First-principles data

crystal	system	functional	remark	result
the reaction CH3C(O)NC* → CH3CO* + CN* on Ir(111)	-	harmonic transition-state theory on r2SCAN+rVV10//rev-vdW-DF2	the same calculation in rev-vdW-DF2 missed its lab check on barriers	log10 k_fwd (s⁻¹) at 200 °C 1.5; log10 k_fwd (s⁻¹) at 300 °C 3.4; log10 k_fwd (s⁻¹) at 400 °C 4.7; base-10 logarithm of the per-site reverse rate constant in s⁻¹ at 300 °C and unit coverages 3.8
zircon (O4SiZr)	substitutional hydrogen impurity at the oxygen site	r2SCAN	-	Q_Bader(H), q = +1 -0.73 e; Q_Bader(H), q = -1 -0.51 e
bare Ru(0001) slab	reaction Ru(tmm)(CO)3 → C7H5O3Ru* + H* (by C-H scission; Ru(tmm)(CO)3 = tricarbonyl(trimethylenemethane)ruthenium) at a full inhibitor layer of benzaldehyde (bound by benzaldehyde → C7H5O* + ½ H2; 2.5 per nm²), 1.57 nm² of surface per supercell	r2SCAN+rVV10	the inhibitors move aside, over an unknown barrier	reacting C-H distance at the transition state 1.64 angstrom; reacting H-Ru distance at the transition state 1.61 angstrom; reacting C-Ru distance at the transition state 2.42 angstrom
reaction Mo(N(CH3)2)* + H* → Mo* + HN(CH3)2* on Mo(111)	-	rev-vdW-DF2	this method missed its lab check; a lower minimum lies just before the saddle	E_a relative to separately adsorbed reactants 1.61 eV